Computed values

CoNi3 [I4/mmm, #139]; r2SCAN meta-GGA; average volume of cobalt atoms by Bader partitioning 10.3 Å³; average volume of nickel atoms by Bader partitioning 10.6 Å³